DFT results

Compound	Symmetry	Method	Result
MoBSe3	P-3m1	rev-vdW-DF2	volumetric mass density 6.08 g/cm^3; E_hull (compound itself excluded from the hull) 5 meV/atom
CoGa3(BO3)4	R-3	r2SCAN	volumetric mass density 4.98 g/cm^3; E_hull (compound itself excluded from the hull) 16 meV/atom; crystal binding energy relative to isolated atoms 5.83 eV atom⁻¹